{"formula": "Cu2SiSe4", "sg": "I-42m", "case": "(101) surface, 14.2 Å film", "xc": "vdW-DF3-opt1", "theoretical E_gap [eV]": 0.00}
{"formula": "Sb4Te3", "sg": "R-3m", "case": "(11-20) surface, 6.5 Å film", "xc": "PBEsol", "theoretical E_gap [eV]": 0.00}